DFT results

the gas-phase oxidative addition W(CO)5 + H2O → WH(OH)(CO)5 by transition-state theory with Eckart tunneling on CCSD(T)//ωB97X-D3(BJ) (remark: the same calculation in ωB97M-V missed its lab check on rates; may be far slower at low pressure; its basis overbinds saddles with such heavy atoms, so the barrier is probably too low) -> log10 of the rate constant in cm³ molecule⁻¹ s⁻¹ (100 °C, high-pressure limit) -23.7, log10 of the rate constant in cm³ molecule⁻¹ s⁻¹ (200 °C, high-pressure limit) -21.4, log10 of the rate constant in cm³ molecule⁻¹ s⁻¹ (300 °C, high-pressure limit) -19.8, log10 of the rate constant in cm³ molecule⁻¹ s⁻¹ (400 °C, high-pressure limit) -18.7
reaction Ir(cod)* → Ir(cyclo[CCH2CH2CHCHCH2CH2CH])* + H* on Si-terminated IrSi(011) (axes b < a < c), cod: 1,5-cyclooctadiene by harmonic transition-state theory on RPBE//rev-vdW-DF2 -> log10 of the forward rate constant in s⁻¹ (200 °C) -4.1, log10 of the forward rate constant in s⁻¹ (300 °C) -1.2, log10 of the forward rate constant in s⁻¹ (400 °C) 0.9, log10 of the backward rate constant in s⁻¹ (300 °C, per site at unit coverages) 2.9
C at the asymmetric 52.2° grain boundary (3 -4 0)/(2 -11 10) (Σ75) in CsCl-type NiAl, lowest arrangement found, 1.63 solute atoms per nm² by LAK + Landauer transport (remark: the same calculation in r2SCAN missed its lab check on pure metals' clean boundaries; the solute changed the boundary's structure; may not be converged) -> specific resistance added to the clean boundary's 0.036 fΩ m², specific resistance 0.814 fΩ m², mean electron reflection probability (incident from the (3 -4 0) grain) 45.3 %, mean electron reflection probability (incident from the (2 -11 10) grain) 45.9 %, Landauer conductance per area 0.5603 ×10¹⁵ S/m²
gas-phase dissociation InMe2(OtBu)⁺ → InMe2⁺ + OtBu by ωB97M-V//ωB97X-D3(BJ) (remark: not checked against measurements) -> dissociation energy at 0 K 1.25 eV
Ru (space group P6_3/mmc, #194), under uniaxial strain perpendicular to (10-10), in-plane lattice parameters fixed by r2SCAN meta-GGA -> true tensile stress (at 1.2% tensile strain) 6.89 GPa, true tensile stress (at 3% tensile strain) 16.0 GPa, true tensile stress (at 6% tensile strain) 28.4 GPa, true tensile stress (at 9% tensile strain) 37.5 GPa, true tensile stress (at 12% tensile strain) 43.7 GPa
amorphous In-Ga-Zn oxide (In:Ga:Zn = 4:2:3), In atom (with a share of the trapped electrons; neighbours O at 2.11, 2.11 and 2.23 Å; nearest metal In at 2.80 Å; 2.76 Å from the defect) at interstitial H (charge -1; as a hydroxyl; nearest metals In at 2.6 Å, In at 2.7 Å, In at 2.8 Å, In at 2.8 Å and Zn at 3.1 Å) by r2SCAN ΔSCF (remark: not checked against measurements; a learned potential made the glass; it may ionize in a larger cell; metals trap two of the electrons, and in HSE06 such forms are almost never as stable as charge +1; includes a lasting rearrangement of the glass; without the cell's charged background, about 0.2 eV higher per unit of positive charge) -> core-level In 3d binding-energy shift (relative to its element's mean in the defect-free film) -0.38 eV
wurtzite GaN with Zn on 4.17% of the cation sites and Nb on 2.08% of the cation sites, stress-free, one quasi-random Ga45Zn2NbN48 cell by r2SCAN+rVV10 -> density 6.123 g/cm³, effective polar phonon frequency (perpendicular to c) 545 cm-1, effective polar phonon frequency (along c) 518 cm-1
Pd5Ba2Ge4 (space group Cmce, #64), r2SCAN cell and atomic positions, with b > a > c by PBEsol + Boltzmann transport with a constant relaxation time (remark: the same calculation in r2SCAN missed its lab check on Hall coefficients for a constant mean free path; so anisotropic that a polycrystal's value can lie far from the mean) -> ordinary weak-field Hall coefficient at 295 K (negative if electron-like) (field along a) -2.13 ×10⁻¹⁰ m³/C, ordinary weak-field Hall coefficient at 295 K (negative if electron-like) (field along b) 7.74 ×10⁻¹⁰ m³/C, ordinary weak-field Hall coefficient at 295 K (negative if electron-like) (field along c) 8.89 ×10⁻¹⁰ m³/C, ordinary weak-field Hall coefficient at 295 K (negative if electron-like) (averaged over directions) 4.83 ×10⁻¹⁰ m³/C
wurtzite GaN (space group P63mc), Nb on Ga's site by HSE06 hybrid DFT (remark: less sure for a partly filled d or f shell; the host's gap may be too narrow) -> transition level above valence band (+2/+1) 2.37 eV, transition level below conduction band (+2/+1) 0.84 eV, transition level above valence band (+1/0) 3.05 eV, transition level below conduction band (+1/0) 0.17 eV
manganese interstitial embedded in the layer of an unsupported 2H-WSe2 monolayer by r2SCAN+rVV10 (remark: the same atoms are lower as another defect; not checked against measurements) -> binding energy of the free neutral atom to the sheet (positive if bound) -0.06 eV
the gas-phase dissociation AlCl3(NCMe)⁻ → AlCl2(NCMe) + Cl⁻, NCMe: acetonitrile by ωB97M-V//ωB97X-D3(BJ) (remark: not checked against measurements) -> dissociation energy at 0 K 3.07 eV
the gas-phase dissociation GaMe2(SiH3)⁺ → GaMe2 + SiH3⁺ by ωB97M-V//ωB97X-D3(BJ) (remark: not checked against measurements) -> dissociation energy at 0 K 2.71 eV
monoclinic (P21/c) HfO2 with La on 6.25% of the cation sites and compensating vacancies on 1.56% of the O sites, clamped to the polar phase's (111) plane at +2% biaxial strain, in its own lowest orientation, one quasi-random Hf30La2O63 cell by HSE06 on r2SCAN+rVV10 geometries (remark: not checked against measurements) -> calculated band gap (counting any defect levels) 5.16 eV
rutile GeO2, Sn_Ge defect, uncharged defects, mean over crystal directions by PBEsol (partly with r2SCAN force constants) + T-matrix and Boltzmann transport (remark: the same calculation in r2SCAN missed its lab check) -> lattice thermal conductivity at 300 K (1e17 defects/cm³) 44.9 W/(m K), lattice thermal conductivity at 300 K (1e18 defects/cm³) 44.9 W/(m K), lattice thermal conductivity at 300 K (1e19 defects/cm³) 44.1 W/(m K), lattice thermal conductivity at 300 K (1e20 defects/cm³) 39.1 W/(m K), lattice thermal conductivity at 300 K (1e21 defects/cm³) 24.4 W/(m K)
indium gallium oxide (amorphous, 1 In per 5 Ga), O atom (bonded to 1 In and 2 Ga at 1.92 to 2.08 Å), defect-free quenched configuration #2 by LAK on r2SCAN geometries (remark: such values missed their lab check; a learned potential made the glass) -> quadrupole coupling C_Q of ¹⁷O 5.71 MHz
zincite (ZnO), Al_Zn-V_Zn pair, charge +1, spin 1, about Cs symmetry, nucleus: Al with 4 O at 1.73 to 1.81 Å, part of the defect, 4.8 Å from the atom with the most spin by HSE06 hybrid DFT (remark: the isotropic part lacks core polarization) -> principal ²⁷Al hyperfine value (smallest in size) 0.06 MHz, principal ²⁷Al hyperfine value (middle in size) -0.37 MHz, principal ²⁷Al hyperfine value (largest in size) -0.37 MHz
monoclinic HfO2 (space group P21/c), Au on Hf's site, charge +2, spin 1/2, about C1 symmetry, nucleus: O with 3 Hf at 2.15 to 2.20 Å, with the most spin by r2SCAN on HSE06 geometries (remark: in a test radical the isotropic part was over 25% off the all-electron value) -> isotropic ¹⁷O hyperfine coupling a -86.7 MHz, axial ¹⁷O hyperfine coupling b (A∥ = a + 2b) -106 MHz
amorphous SiO2 with 4.1 OH per nm², reaction O-H* + HfCpCl3 → O-HfCl3* + CpH (HfCpCl3 = trichloro(cyclopentadienyl)hafnium) at a full inhibitor layer of acetic acid (bound by AcOH + OH* → C2H3O2* + H2O; 3.4 per nm²), less one molecule per cell,, 1.45 nm² cell by r2SCAN+rVV10 (remark: one patch of a glass that a learned potential made; the slab has a lower form) -> Bader charge of the reacting O atom at the transition state -1.49 e, Bader charge of the reacting H atom at the transition state 0.46 e, Bader charge of the reacting Hf atom at the transition state 2.55 e, Bader charge of the reacting C atom at the transition state -0.20 e
MoOBr2/Mo(111) by rev-vdW-DF2 (remark: this method missed its lab check on binding energies) -> harmonic free energy of adsorption at 10 Pa (200 °C) -5.14 eV, harmonic free energy of adsorption at 10 Pa (300 °C) -4.84 eV, harmonic free energy of adsorption at 10 Pa (400 °C) -4.54 eV
initially clean MgO(100) with 5.7 nm⁻² of O replaced, each by 2 Br, reaction O(surface) + 2 HBr(g) → 2 Br(surface) + H2O(g), A = 1.41 nm² per surface cell by RPBE//r2SCAN+rVV10 (remark: not checked against measurements; a rebuilt layer, which a real surface needn't reach) -> mean reaction energy (from zero up to this coverage) -0.40 eV, mean reaction energy (from 2.8 per nm² up to this coverage) -0.27 eV
a-InGaZnO (In:Ga:Zn = 5:1:6), O atom (bonded to 4 In; 3.07 Å from the defect) at interstitial H (charge -1; as a hydroxyl; nearest metals In at 2.2 Å, Zn at 2.4 Å, Zn at 2.5 Å, In at 2.5 Å and In at 2.9 Å) by LAK on r2SCAN geometries (remark: such values missed their lab check; a learned potential made the glass; metals trap two of the electrons, and in HSE06 such forms are almost never as stable as charge +1; includes a lasting rearrangement of the glass) -> quadrupole coupling C_Q of ¹⁷O 2.15 MHz
gas-phase ion-pair formation e⁻ + HfMe(NMe2) → HfMe⁺ + NMe2⁻ + e⁻ by ωB97M-V//ωB97X-D3(BJ) (remark: not checked against measurements; the spin-orbit correction may lower a closed shell slightly too much; spin-contaminated) -> thermochemical threshold energy at 0 K 9.83 eV
bare Pt(110) following chlorine adsorption, 9.2 × 10¹⁴ cm⁻² Cl added, reaction Cl(g) → Cl(surface), A = 0.87 nm² per surface cell by RPBE//r2SCAN+rVV10 (remark: r2SCAN+rVV10 missed its lab check; its electronic state is in doubt; r2SCAN+rVV10's magnetism here may be an artefact) -> mean reaction energy (from zero up to this coverage) -2.36 eV
In2O3 in the amorphous state, O atom (bonded to 4 In at 2.10 to 2.32 Å) (the higher in coupling of 2 such), defect-free quenched configuration #3 by HSE06 on r2SCAN geometries (remark: such values missed their lab check; a learned potential made the glass) -> quadrupole coupling C_Q of ¹⁷O 2.12 MHz